InAlP2:Zn (P-4m2, [Zn] = 3.4×10²⁰ cm⁻³, 3.12% of In sites), ordered alloy phase, periodic dopants in the neutral charge state, undoped r2SCAN lattice vectors, spin-orbit effects omitted
functional: LAK on r2SCAN geometries
remark: not checked against measurements
ratio of free-hole concentration to dopant concentration: 1

heavily beryllium-doped SiGe (F-43m, 1.5×10²¹ dopant atoms/cm³ on 6.25% of the germanium sites), ordered alloy phase, periodic dopants in the neutral charge state, undoped r2SCAN lattice vectors, spin-orbit effects omitted
functional: TASK on r2SCAN geometries
remark: not checked against measurements
ratio of free-hole concentration to dopant concentration: 2

heavily vanadium-doped SiGe (F-43m, 1.5×10²¹ dopant atoms/cm³ on 6.25% of the silicon sites), ordered alloy phase, periodic dopants in the neutral charge state, undoped r2SCAN lattice vectors, spin-orbit effects omitted
functional: LAK on r2SCAN geometries
remark: not checked against measurements; one dopant per cell can't show mixed charge states
ratio of free-hole concentration to dopant concentration: 1

heavily calcium-doped GaAs (F-43m, 1.4×10²¹ dopant atoms/cm³ on 6.25% of the gallium sites), periodic neutral impurities, r2SCAN lattice of the undoped host, spin-orbit coupling neglected
functional: DFT-r2SCAN
remark: not checked against measurements
ratio of free-hole concentration to dopant concentration: 1

AlP:Be (F-43m, N_Be = 7.6×10²⁰ cm⁻³, 3.12% of Al sites), periodic neutral impurities, r2SCAN lattice of the undoped host, spin-orbit coupling neglected
functional: HSE06 on r2SCAN geometries
remark: not checked against measurements
ratio of free-hole concentration to dopant concentration: 1
calculated host bandgap before doping: 2.285 eV

heavily beryllium-doped AlSb (F-43m, 1.1×10²¹ dopant atoms/cm³ on 6.25% of the aluminum sites), non-SOC calculation, ordered array of charge-neutral dopants, undoped r2SCAN+rVV10 cell parameters
functional: DFT-r2SCAN
remark: not checked against measurements
ratio of free-hole concentration to dopant concentration: 1

CdTe:Li (F-43m, N_Li = 4.5×10²⁰ cm⁻³, 3.12% of Cd sites), non-SOC calculation, ordered array of charge-neutral dopants, undoped r2SCAN+rVV10 cell parameters
functional: TASK on r2SCAN geometries
remark: not checked against measurements
ratio of free-hole concentration to dopant concentration: 1

GaAlAs2:Be (P-4m2, [Be] = 6.8×10²⁰ cm⁻³, 6.25% of Al sites), ordered alloy phase, periodic dopants in the neutral charge state, undoped r2SCAN lattice vectors, spin-orbit effects omitted
functional: TASK on r2SCAN geometries
remark: not checked against measurements
ratio of free-hole concentration to dopant concentration: 1